DFT results

We ran r²SCAN+rVV10 on a gain peak (mostly the N-H stretch of weakly hydrogen-bonded NH bonded to two Si) in the infrared difference spectrum (after less before, reacting groups only, field normal to the surface, 20 cm-1 line width) of the step N-H* + SiH3(NiPr2) → N-SiH3* + HNiPr2 on β-Si3N4(0001) with 6.0 NH2 and 6.0 NH per nm² (1.5 nm² cell) (remark: such values missed their lab check in r2SCAN+rVV10; the product may have lower forms) and found that its harmonic vibrational frequency is 3466 cm-1.
We ran r²SCAN+rVV10 on the band of the symmetric C-H stretch of CH3 bonded to Si (3 modes per cell) at the reacting site after the step Si-H* + SiMe3(NMe2) → Si-SiMe3* + HNMe2 on 4H-SiC(0001), with one H on each top Si atom (1.0 nm² cell) (remark: the product may have lower forms) and found that its ω_harm (intensity-weighted mean) is 3010 cm-1, its anharmonicity-corrected wavenumber (Morse model) is 2882 cm-1 and its harmonic frequency ω of the deuterated analog (D for H) is 2164 cm-1.
When a B(Si)-C(Si) pair in alpha-quartz silica [P3221, No. 154] (charge 0, C1 symmetry, local vibrational mode: the highest of 6, mainly a stretch of O-C) is calculated with r2SCAN (remark: its lab check passed, but had no case like this), the harmonic frequency is 1785 cm-1, the harmonic frequency with ¹³C substituted for ¹²C at the defect C atom is 1740 cm-1 and the harmonic wavenumber after ¹⁶O → ¹⁸O isotopic substitution of one oxygen atom 1.20 Å from the defect's carbon is 1750 cm-1.
We ran HSE06 at r²SCAN's lattice on a C(i)-F(i) pair in silicon-I (charge -1, Cs symmetry, local vibrational mode: the highest of 3 found about its light atoms) (remark: further local modes may be missing) and found that its harmonic mode frequency ω (64-site supercell, Brillouin zone sampled at one point) is 986 cm-1.
We ran PBEsol on the band of the antisymmetric C-H stretch of CH3 bonded to C (2 modes per cell) at the reacting site after the step EtSH → SEt* + H* (EtSH dissociates at a bond to H) on bare (110)-oriented Mo (1.1 nm² supercell) (remark: such values missed their lab check in r2SCAN+rVV10; the product may have lower forms) and found that its ω_harm (intensity-weighted mean) is 3029 cm-1.
When a N(O)-V(Ga) pair in monoclinic gallium oxide (charge +4, at a 4-fold site of Ga and a 4-fold site of O, C1 but nearly Cs symmetry, local vibrational mode: the highest of 3, mainly a stretch of O-N) is calculated with r2SCAN (remark: its lab check passed, but had no case like this), the harmonic frequency is 1408 cm-1, the harmonic vibrational frequency with the defect's ¹⁴N replaced by ¹⁵N is 1374 cm-1 and the harmonic wavenumber after ¹⁶O → ¹⁸O isotopic substitution of one oxygen atom 1.24 Å from the defect's nitrogen is 1391 cm-1.
When the band of the O-H stretch of hydrogen-bonded OH bonded to two Al (2 modes per cell) at the reacting site before the step O-H* + Hf(MeCp)2Me(OMe) → O-Hf(MeCp)2(OMe)* + CH4 on hydroxylated α-Al2O3(0001) (15.3 bridging OH/nm²) (1.4 nm² supercell) is calculated with r²SCAN+rVV10 (remark: such values missed their lab check in r2SCAN+rVV10), the ω_harm (intensity-weighted mean) is 3583 cm-1 and the harmonic frequency ω of the deuterated analog (D for H) is 2608 cm-1.
We ran r2SCAN on a Ti(Hf)-H(i) pair in monoclinic hafnium oxide (charge +1, C1 symmetry, local vibrational mode: the highest of 2, mainly a stretch of O-H) and found that its harmonic frequency is 3581 cm-1, its harmonic vibrational frequency of the deuterated defect (H → D) is 2602 cm-1 and its harmonic wavenumber after ¹⁶O → ¹⁸O isotopic substitution of one oxygen atom 0.97 Å from the defect's hydrogen is 3570 cm-1.